DFT results

TiTaGe [I4/mmm], Nb substituting for Ta, 1 in 10 by r²SCAN => lattice constant a 3.792 Å, lattice constant c 14.20 Å, mean distance from the doped site to its 12 nearest neighbours 2.856 Å, change in volume per atom -0.029 %